First-principles data

the gas-phase ligand exchange Ta(CH3)2I3 + Al(CH3)3 → Ta(CH3)3I2 + Al(CH3)2I | ωB97X-D3(BJ) | Ta-I distance (reacting bond in the first reactant): 2.66 Å | Ta-I Mayer bond order (reacting bond in the first reactant): 1.18 | Hirshfeld charge on the Ta in the first reactant: 0.52 e | Al-C distance (reacting bond in the second reactant): 1.96 Å | Al-C Mayer bond order (reacting bond in the second reactant): 1.05 | Hirshfeld charge on the Al in the second reactant: 0.59 e